Calculated properties

Na4CdS3 (sodium cadmium sulfide) in Imm2 was studied in r2SCAN, where its ΔHf equals -1.2 eV atom⁻¹. LiGeSbO4 in P21 was studied in r2SCAN+U, where its mass per unit volume equals 4.30 g/cm3 and its decomposition energy (negative if stable) equals 47 meV per atom. KTcO(PO4) in Pnma was studied in r2SCAN, where its largest atomic magnetic moment equals 1.29 μ_B, its magnetic polarization J equals 0.00 T and its E(lowest non-FM order) − E(FM) equals -418 meV per magnetic atom. LuHf2TaO8 (lutetium hafnium tantalum oxide) in Cmc2_1 was studied in r2SCAN, where its calculated bandgap energy equals 4.3 eV. Within r2SCANh, α-manganese sulfide in Fm-3m is found to have a calculated bandgap energy of 2.8 eV. NaCuTe in I4mm was studied in r2SCAN+rVV10, where its ΔHf equals -0.6 eV atom⁻¹. Within r2SCAN+rVV10, Sb4Te3 in R-3m is found to have a mass per unit volume of 6.41 g/cm3, a decomposition energy (negative if stable) of 1 meV per atom, an atomization energy per atom of 2.76 eV atom⁻¹ and a density of states at the Fermi level of 0.04 per eV per atom. Within r2SCAN, CsAg2F7 (cesium silver fluoride) in Pbcn is found to have a magnetic moment of 0.0 μB/atom.